First-principles data

low-density non-crystalline InGaZnO4 (mass density 5.53 g/cm³), O atom (bonded to 1 In, 1 Ga and 1 Zn; 3.60 Å from the defect) at an O vacancy holding two H (charge +2; as one H on metal and a hydroxyl; the missing O was bonded to 1 Ga and 2 Zn; nearest metals Ga at 2.1 Å, Zn at 2.2 Å, Zn at 2.5 Å, Zn at 3.3 Å and Ga at 3.9 Å)
functional: HSE06 on r2SCAN geometries
remark: such values missed their lab check; a learned potential made the glass
NQCC C_Q for ¹⁷O: 5.81 MHz